According to RPBE, Ga3Ni2Sr3 (space group C2/m, No. 12) (remark: +0.99 eV on another face) has a RPBE adsorption energy of H relative to that of OH of 1.52 eV.

At the RPBE level, Pd4S (space group P-421c, No. 114) (remark: −0.59 eV on another face) shows a RPBE adsorption energy of H relative to that of OH of -0.94 eV.